Simulation summary

- LiSr2NS (space group P4/mmm): PET-OMat-S (machine-learned potential) polycrystalline shear modulus in the Voigt-Reuss-Hill approximation 38.05 GPa, E_VRH 92.39 GPa, elastic stiffness constant C11 132.6 GPa, elastic stiffness constant C12 32.81 GPa, elastic stiffness constant C13 15.57 GPa, elastic stiffness constant C33 99.96 GPa
- Mg4S3Se2Sn (space group Imm2, no. 44): PET-OMAD-S (machine-learned potential) polycrystalline shear modulus in the Voigt-Reuss-Hill approximation 39.71 GPa, E_VRH 98.96 GPa, ν_VRH 0.246, aggregate compressional wave velocity VP 5.475 km/s, polycrystalline shear wave velocity 3.178 km/s, elastic-constant Debye temperature TD 387.8 K
- BaSr2ZnSi2O8 (space group P-3m1): vdW-DF3-opt2 polycrystalline shear modulus in the Voigt-Reuss-Hill approximation 53.21 GPa, E_VRH 137.4 GPa, elastic stiffness constant C11 177.4 GPa, elastic stiffness constant C12 79.76 GPa, elastic stiffness constant C13 55.05 GPa
- C3W4 (space group I4/mmm, no. 139): MACE-MPA-0 (machine-learned potential) polycrystalline shear modulus in the Voigt-Reuss-Hill approximation 143.6 GPa, E_VRH 380.3 GPa, elastic stiffness constant C11 719.8 GPa, elastic stiffness constant C12 189.0 GPa, elastic stiffness constant C13 194.4 GPa, elastic stiffness constant C33 652.0 GPa
- AgRbTe (space group P-6m2, no. 187): PET-MAD-S 1.6 (machine-learned potential) polycrystalline shear modulus in the Voigt-Reuss-Hill approximation 14.37 GPa, E_VRH 36.62 GPa, elastic stiffness constant C11 66.94 GPa, elastic stiffness constant C12 31.00 GPa, elastic stiffness constant C13 10.42 GPa, elastic stiffness constant C33 31.71 GPa
- ordered Zr2Ni2Al0.5Ga0.5Sb (space group I-4, no. 82): PET-OMat-S (machine-learned potential) polycrystalline shear modulus in the Voigt-Reuss-Hill approximation 71.62 GPa, E_VRH 179.6 GPa, maximum zone-centre phonon frequency ω_max of the modelled cell 308.3 cm-1, mixing energy relative to Zr2Ni2GaSb and Zr2Ni2AlSb in the I-42d structure 0.282 meV per atom, ν_VRH 0.254, aggregate compressional wave velocity VP 5.529 km/s
- ordered Hg0.75Cd0.25Se0.25Te0.75 (space group Pmm2, no. 25): PET-MAD-S 1.6+D3(BJ) (machine-learned potential) polycrystalline shear modulus in the Voigt-Reuss-Hill approximation 11.63 GPa, E_VRH 31.97 GPa, ν_VRH 0.375, aggregate compressional wave velocity VP 2.816 km/s, polycrystalline shear wave velocity 1.260 km/s, elastic-constant Debye temperature TD 131.5 K
- GaMnO8P2 (space group C2, no. 5): PET-OMat-S (machine-learned potential) polycrystalline shear modulus in the Voigt-Reuss-Hill approximation 23.56 GPa, E_VRH 50.65 GPa, ν_VRH 0.075, aggregate compressional wave velocity VP 4.188 km/s, polycrystalline shear wave velocity 2.838 km/s, elastic-constant Debye temperature TD 374.7 K
- AlCo3Pt2 (space group P2/m, no. 10): PET-OMat-S (machine-learned potential) polycrystalline shear modulus in the Voigt-Reuss-Hill approximation 83.66 GPa, E_VRH 215.5 GPa, ν_VRH 0.288, aggregate compressional wave velocity VP 4.710 km/s, polycrystalline shear wave velocity 2.570 km/s, elastic-constant Debye temperature TD 363.1 K
- ordered TlOCl0.5I0.25Br0.25 (space group Fmm2, no. 42): SevenNet-0+D3(BJ) (machine-learned potential) polycrystalline shear modulus in the Voigt-Reuss-Hill approximation 12.29 GPa, E_VRH 32.08 GPa, maximum zone-centre phonon frequency ω_max of the modelled cell 470.1 cm-1, ν_VRH 0.305
- TiTa2W (space group P4/mmm): SevenNet-l3i5 (machine-learned potential) polycrystalline shear modulus in the Voigt-Reuss-Hill approximation 35.01 GPa, E_VRH 98.68 GPa, elastic stiffness constant C11 238.7 GPa, elastic stiffness constant C12 161.5 GPa, elastic stiffness constant C13 157.0 GPa, elastic stiffness constant C33 210.9 GPa
- Zn4Si (space group Im-3m): PET-MAD-S 1.6 (machine-learned potential) polycrystalline shear modulus in the Voigt-Reuss-Hill approximation 15.43 GPa, E_VRH 43.19 GPa, elastic stiffness constant C11 76.76 GPa, elastic stiffness constant C12 68.71 GPa, elastic stiffness constant C44 34.49 GPa, ν_VRH 0.399